We ran HSE06 hybrid DFT on a silicon dangling bond bonded to three N with Sb substituted for the silicon atom, near the interface of Si3N4 on the polar faces of GaN (N-face (000-1) GaN/a-Si3N4 interface 2, 5.1 Å into the Si3N4) (remark: one site in one model; this method missed its lab check) and found that its isotropic part of the 14N hyperfine tensor at the atom with the largest spin, charge state +1 is 30.1 MHz.

When interstitial oxygen near the interfaces of SiO2 with the two polar faces of Al0.25Ga0.75N (2.4 Å into the Al0.25Ga0.75N from interface 2, the N face, (000-1), of Al0.25Ga0.75N against SiO2, bonded to 2 Al + 2 Ga at charge +2, bonded to 2 Al + 1 Ga at charge -2) is calculated with HSE06 hybrid DFT (remark: one site in one model; the defect moves or rebonds away from this site; this method missed its lab check), the isotropic part of the 14N hyperfine tensor at the atom with the largest spin, charge state +2 is 18.4 MHz.

We ran HSE06 hybrid DFT on aluminum vacancy (V_Al) in the vicinity of the Al2O3/Al0.25Ga0.75N(0001) interface (Al0.25Ga0.75N (0001) Ga-face against Al2O3, interface 1, 0.8 Å into Al0.25Ga0.75N, site bonded to 3 N + 1 O) (remark: one site in one model; this method missed its lab check) and found that its isotropic part of the 14N hyperfine tensor at the atom with the largest spin, charge state +1 is 29.5 MHz.